We ran r2SCAN on the Ba-Au-Sn compound Ba2Au2Sn3 (Cmcm, No. 63) and found that its volume-normalized absorption cross section of a small nanosphere in water (400–700 nm) is 17 μm²/μm³ and its volume-normalized absorption cross section of a small nanosphere in water (700–1350 nm) is 6.2 μm²/μm³.

We ran r2SCAN on Ag2PdO2 (C2/m) and found that its hole eff. mass (b direction) is 0.73 mₑ, its mh at 7° to [001] is 3.2 mₑ and its hole effective mass at 7° from the a* axis is 4.3 mₑ.

We ran r2SCAN on lithium yttrium platinum germanide (LiYPt2Ge2) (P-3m1, No. 164) and found that its ε1 at 633 nm is -6.9 and its imaginary part of the dielectric function at 633 nm is 11.

When the Zr-Rh-Pd-Zn compound Zr3RhPd2Zn3 (P-62m, No. 189) is calculated with r2SCAN, the volume-normalized absorption cross section of a small nanosphere in water (400–700 nm) is 13 μm²/μm³ and the volume-normalized absorption cross section of a small nanosphere in water (700–1350 nm) is 6.6 μm²/μm³.